DFT results

NaAs (No. 19) | r²SCAN | magnetic moment: 0.0 μB/atom
LiAsTe2 (No. 166) | HSE06+D3 | magnetic moment: 0.0 μB/atom
LiGeSbTe3 (No. 156) | r²SCAN+rVV10 | magnetic moment: 0.0 μB/atom
HgMo6S8 (No. 148) | r²SCAN | magnetic moment: 0.0 μB/atom
Cs2LiYBr6 (No. 225) | r²SCAN+rVV10 | magnetic moment: 0.0 μB/atom
SrB6O10 (No. 9) | r²SCAN+rVV10 | magnetic moment: 0.0 μB/atom
NbSeS2 (No. 2) | r²SCAN+rVV10 | magnetic moment: 0.0 μB/atom
CuBeScS3 (No. 160) | r²SCAN | magnetic moment: 0.0 μB/atom
Li2NiCrO4 (No. 10) | r²SCAN+U | magnetic moment: 0.5 μB/atom
YCuSi (P-6m2) | r²SCAN | magnetic moment: 0.0 μB/atom
LaGaGeI (No. 166) | r²SCAN+D4 | magnetic moment: 0.0 μB/atom
Rb4BaSrAg2 (P3m1) | r²SCAN | magnetic moment: 0.0 μB/atom
Nb2O5 (C2) | r²SCAN | magnetic moment: 0.0 μB/atom
BaPbSnO3 (No. 11) | r²SCAN | magnetic moment: 0.0 μB/atom
CsSi4(SeH)3Se7 (R3) | r²SCAN | magnetic moment: 0.0 μB/atom
Rh2AgSn (Fm-3m) | r²SCAN | magnetic moment: 0.0 μB/atom
SrAcAlSnO6 (No. 146) | HSE06 | magnetic moment: 0.0 μB/atom
InSb(P2O7)2 (No. 33) | r²SCAN+rVV10 | magnetic moment: 0.0 μB/atom
Mg5Ga3 (No. 162) | r²SCAN | magnetic moment: 0.0 μB/atom
Nb3TeCl7 (No. 164) | r²SCAN+rVV10 | magnetic moment: 0.0 μB/atom
PbHgZrS4 (No. 82) | HSE06 | magnetic moment: 0.0 μB/atom
LiTi2Al5 (No. 139) | r²SCAN | magnetic moment: 0.0 μB/atom
VMoP2 (P-6m2) | PBEsol | magnetic moment: 0.0 μB/atom
Ba2PtBi4 (No. 38) | r²SCAN | magnetic moment: 0.0 μB/atom
KCoO2 (P63/mmc) | r²SCAN+U | magnetic moment: 0.0 μB/atom
RuPSe (No. 14) | r²SCAN | magnetic moment: 0.0 μB/atom
YInTeSe (R3m) | r²SCAN+rVV10 | magnetic moment: 0.0 μB/atom
Sc2Ni3Si (P63/mmc) | r²SCAN | magnetic moment: 0.0 μB/atom
LiAs (P21/c) | r²SCAN | magnetic moment: 0.0 μB/atom
Cs2Ba2NH3 (No. 166) | r²SCAN+rVV10 | magnetic moment: 0.0 μB/atom
KAcSn2O6 (No. 8) | r²SCAN | magnetic moment: 0.0 μB/atom
AlHfTe (No. 129) | r²SCAN+rVV10 | magnetic moment: 0.0 μB/atom